DFT results

BEEF-vdW run on ordered Hf2.5Zr0.5S (#5) (remark: doubtful: it includes the strain energy of another functional's geometry) finished: energy of formation = -0.61 eV per atom
HSE06@PBE run on ordered GeS0.5Te0.5 (#160), +1.5% biaxial strain in the (0001) plane finished: calculated smallest direct gap = 0.445 eV
PBEsol+DMFT run on LaNi (#63) finished: largest lasting moment of a d shell in the paramagnet = 0.041 μB, largest instantaneous moment of a d shell = 1.008 μB, mass enhancement of the quasiparticles = 1.131
GGA-PBEsol run on CrAl4 (#87), spins ferromagnetic finished: lattice constant a = 6.435 Å, lattice constant c = 3.443 Å, density = 3.725 g/cm³, mean distance to the nearest neighbour = 2.620 Å